With HISS, we obtain for a threefold-coordinated Ge atom with one dangling bond and three Ge neighbours, near the interface between Al2O3 and Ge(001) (0.7 Å into the Ge from interface 1, the upper (001) face of Ge against Al2O3, total charge 0, reaction: Ge-H + H′2 → Ge-H′ + HH′) (remark: one path at one site in one model; an end point may not be fully relaxed; the path dips below its start; not checked against measurements) an initial-state energy relative to the isolated neutral passivated site and gas-phase H2 of 0.11 eV.
With r2SCAN+rVV10, we obtain for a Si dangling bond (backed by three Si, a centre of the Pb family) near the interface of SiO2 on (001)-oriented Si (structure model 3) (0.9 Å into the Si from interface 1, total charge 0, reaction: Si-H + H′2 → Si-H′ + HH′) (remark: one path at one site in one model; the same calculation in HSE06 missed its lab check) an initial-state energy relative to the isolated neutral passivated site and gas-phase H2 of -0.02 eV, a transition-state energy ETS referenced to the isolated neutral passivated dangling bond and H2(g) of 2.54 eV and an energy of the final state with respect to the neutral passivated site alone and a free H2 molecule of 0.10 eV.